Calculated properties

orthorhombic holmium orthocobaltite was studied in r2SCAN+U, where its electron band mass equals 1.40 m_e.
Within r2SCAN+rVV10, C$_{7}$H$_{9}$ClN$_{4}$O$_{4}$S in P-1 is found to have an electron band mass of 2.40 m_e.
Within r2SCAN+rVV10, K$_{2}$Mn$_{3}$Te$_{4}$ in Ibam is found to have an electron band mass of 3.20 m_e.
C$_{15}$H$_{17}$NO in P2$_{1}$ was studied in r2SCAN+rVV10, where its electron band mass equals 4.30 m_e.
Within r2SCAN+rVV10, NaSr$_{2}$Cd$_{2}$Sb$_{3}$ in Pnma is found to have an electron band mass of 0.28 m_e.
K$_{2}$SrPbF$_{8}$ in P2/m was studied in DFT (r2SCAN), where its electron band mass equals 1.60 m_e.
Within DFT (r2SCAN), Ag$_{3}$Bi$_{3}$ZrS$_{8}$ in R-3m is found to have an electron band mass of 0.31 m_e.
Bi4Te3Se3 in R3m was studied in HSE06 with spin–orbit coupling, where its electron band mass equals 0.30 m_e.
C$_{9}$H$_{15}$NO$_{4}$ in P-1 was studied in r2SCAN+rVV10, where its electron band mass equals 13.00 m_e.
Li$_{2}$CdZrF$_{8}$ in I-4 was studied in DFT (r2SCAN), where its electron band mass equals 8.10 m_e.
Within r2SCAN+rVV10, Cs2MoS4 in Pnma is found to have an electron band mass of 1.60 m_e.
C$_{4}$H$_{12}$F$_{6}$N$_{2}$Si in C2/c was studied in r2SCAN+rVV10, where its electron band mass equals 1.10 m_e.